Calculated properties

According to PBEsol, an interstitial Mn atom in monoclinic HfO2 (P21/c) (in the lowest form on its migration path) (remark: a rival form or path lies close; the supercell may bias an open shell's anisotropy; not checked against measurements) has a minimum principal component of the elastic dipole tensor, charge state +3, Fermi level at the valence band maximum (positive for expansion) of 0.4 eV, an intermediate principal double-force moment of the defect (elastic dipole, positive = expansive), charge +3, Fermi level at the top of the valence band of 9.9 eV and a largest principal value of the elastic dipole tensor in charge state +3 with the Fermi level at the VBM (positive for lattice expansion) of 18.0 eV.